{"compound": "diamond cubic Si", "system": "S-S pair (SSi–SSi), q = +1, S = 1/2, approximately D3d symmetry", "method": "DFT-HSE06", "remark": "probably depends on the cell's size; sensitive to the k-mesh", "total spin population on the S atoms [electrons]": 0.04, "total spin population on the Si atoms [electrons]": 0.96}